MnCrTi(PO4)3 (R3c) was studied in r²SCAN+U and HSE06 (remark: signs depend on the cell's orientation), where its piezoelectric stress coefficient (e15) equals -0.09 C/m², its piezoelectric stress coefficient (e22) equals 0.05 C/m², its piezoelectric stress coefficient (e31) equals -0.09 C/m² and its piezoelectric stress coefficient (e33) equals -0.13 C/m².
Within r²SCAN, wurtzite lanthanum mononitride is found to have a largest shear thickness coupling k2 of 31.8 %, a largest clamped film e31f of 2.13 C/m² and a largest harvesting figure of 19.7 GPa.
Within r²SCAN, CuGa5S8 (C2) is found to have an elastic constant (C44) of 43.6 GPa, an elastic constant (C55) of 19.4 GPa, an elastic constant (C66) of 43.9 GPa, an elastic constant (C15) of 0.4 GPa, an elastic constant (C25) of 0.0 GPa and an elastic constant (C35) of -0.3 GPa.
Y3Ir2In3 (P-62m) was studied in PBEsol with spin–orbit coupling, where its phonon energy below which half of the resistivity at 77 K lies equals 8.5 meV.